Q: What does G0W0@ωB97X-D3(BJ)//ωB97X-D3(BJ) give for gaseous YEt2(OH) (name: diethyl(hydroxo)yttrium) (remark: not checked against measurements)?
A: The binding energy of occupied level 13 counted down from the HOMO, degenerate levels counted once is 28.4 eV, the binding energy of occupied level 14 counted down from the HOMO, degenerate levels counted once is 31.4 eV and the binding energy of occupied level 15 counted down from the HOMO, degenerate levels counted once is 32.1 eV.

Task: estimate the HSE result for Fe on Ga's site next to Hf on Ga's site in beta-Ga2O3 in C2/m (in its lowest form at each charge) (remark: the supercell may bias an open shell's anisotropy; not checked against measurements).
Answer: (+1/0) charge transition level above the VBM at -1.5% hydrostatic volume change 3.234 eV, (+1/0) charge transition level above the VBM at +1.5% hydrostatic volume change 3.138 eV, ε(+1/0) − E_VBM at -2% biaxial (001) strain 3.229 eV, ε(+1/0) − E_VBM at +2% biaxial (001) strain 3.014 eV, thermodynamic transition level ε(+1/0) relative to the valence band maximum, uniaxial stress along [100] giving -1% strain 3.197 eV and thermodynamic transition level ε(+1/0) relative to the valence band maximum, uniaxial stress along [100] giving +1% strain 3.173 eV

Q: What does HSE give for aluminum-site magnesium neighboring aluminum-site calcium (Mg_Al–Ca_Al) in wurtzite AlN in #186 (charge 0, spin 1, about Cs symmetry, nucleus: N with 4 Al at 1.86 to 1.90 Å, 2.79 Å from the atom with the most spin, mean of 2 alike) (remark: the ground state is unsure)?
A: The isotropic part of the nitrogen-14 hyperfine tensor is 1.78 MHz, the ¹⁴N anisotropic hyperfine constant b (A∥ = a + 2b) is 1.73 MHz, the net spin within the atom's Voronoi cell is 0.060 electrons, the atomic s spin population ρs (PAW sphere) is 0.002 electrons and the atomic p spin population ρp (PAW sphere) is 0.045 electrons.

Q: What does DD-r2SCAN give for the hydrogen interstitial neighboring yttrium-site germanium (H_i–Ge_Y) in cubic Y2O3 (most stable geometry for each charge state) (remark: the pair may not be bound; its two charges lie on unlike sites or axes; not checked against measurements)?
A: The (0/−2) charge transition level above the VBM is 4.83 eV, the pressure coefficient of the energy separation from the VBM up to the (0/-2) level is 11 meV/GPa and the linear pressure coefficient of E_CBM − ε(0/-2) is 18 meV/GPa.

Task: estimate the TASK result for an N vacancy near the interface of Si3N4 on the polar faces of GaN (1.8 Å into the amorphous Si3N4 from interface 2, the N face, (000-1), of GaN against Si3N4, at a site bonded to 3 Si) (remark: one site in one model; the same calculation in HSE06 missed its lab check).
Answer: ε(+2/+1) − E_VBM, GaN 1.41 eV and ε(+1/-1) − E_VBM, GaN 2.11 eV

Task: estimate the LAK on r2SCAN geometries result for an O atom (bonded to 4 Zn; 2.94 Å from the defect) at an O vacancy (charge 0; the missing O was bonded to 1 Ga and 3 Zn; nearest metals Ga at 1.4 Å, Zn at 2.0 Å, Zn at 2.4 Å, Zn at 2.5 Å and Ga at 3.4 Å) in amorphous Ga-Zn oxide (Ga:Zn = 1:2) (remark: such values missed their lab check; a learned potential made the glass; includes a lasting rearrangement of the glass).
Answer: ¹⁷O QCC (C_Q) 2.39 MHz

Q: What does LAK on r2SCAN geometries give for an O atom (bonded to 1 In and 2 Ga; 3.86 Å from the defect) at interstitial H (charge -1; as H on metal; nearest metals Ga at 1.8 Å, In at 1.9 Å, Ga at 3.1 Å, Ga at 3.3 Å and Ga at 3.3 Å) in amorphous mixed oxide of indium, gallium and zinc in the atomic proportions 1:3:2 (remark: such values missed their lab check; a learned potential made the glass; usually not the lowest form at this charge; includes a lasting rearrangement of the glass)?
A: The ¹⁷O QCC (C_Q) is 4.74 MHz.

Q: What does r2SCAN+rVV10 give for the ligand transfer O* + SiF4 → O-SiF3* + F*, which hands F to a top Zr atom (originally bonded to 6 O) on clean m-ZrO2(-111) (1.33 nm^2 surface supercell)?
A: The d_F-Zr (new bond, product) is 1.95 Å and the d_Si-O (new bond, product) is 1.59 Å.

Task: estimate the LAK on r2SCAN geometries result for an O atom (bonded to 4 Ga at 1.86 to 2.14 Å) in In-Ga-O in the amorphous phase (In:Ga at. ratio 1:5) (quenched sample no. 8, free of defects) (remark: such values missed their lab check; a learned potential made the glass).
Answer: ¹⁷O QCC (C_Q) 2.47 MHz

Q: What does LAK on r2SCAN geometries give for an O atom (bonded to 1 In and 2 Ga at 1.90 to 2.18 Å) in In-Ga-O in the amorphous phase (In:Ga at. ratio 1:2) (quenched sample no. 7, free of defects) (remark: such values missed their lab check; a learned potential made the glass)?
A: The ¹⁷O QCC (C_Q) is -3.59 MHz.

Task: estimate the PBEsol + harmonic transition-state theory on rescaled r2SCAN geometries and vibrations result for migration of the carbon interstitial in CoTi in #221 (in 1 bar CH4 + 1 bar H2, dilute limit assumed, compound phases excluded) (remark: not checked against measurements; run without spin, though r2SCAN and PBEsol would make the crystal ferromagnetic; the whole cell distorts at a saddle, so it may depend much on the cell's size; reaching this path from the most stable site may cost more; beyond the dilute limit, so only a formal value).
Answer: base-10 logarithm of the permeability in atoms per meter per second at 100 °C 4.4, base-10 logarithm of the permeability in atoms per meter per second at 400 °C 15.3 and base-10 logarithm of the permeability in atoms per meter per second at 800 °C 20.6

Q: What does r2SCAN ΔSCF give for carbon-site phosphorus neighboring carbon-site boron (P_C–B_C) in 4H-SiC (4H polytype, charge 0, on the C site with 4 Si at 1.89 Å and the C site with 4 Si at 1.88 to 1.90 Å, atom: Si with 2 C at 1.86 to 1.87 Å, 1 B at 1.89 Å and 1 P at 2.15 Å, 1.9 Å from the defect) (remark: such values missed their lab check; the frozen core may make Si's shifts 10 to 20% too large)?
A: The Si 2p BE shift referenced to the same crystallographic site in the pristine host is -0.80 eV, the Si 2p core-level binding energy shift relative to the average over Si sites in the perfect crystal is -0.81 eV, the initial-state component of the silicon 2p XPS chemical shift, referenced to the same crystallographic site in the defect-free host is -0.65 eV and the final-state contribution to the Si 2p core-level shift relative to the same site in the perfect crystal is -0.15 eV.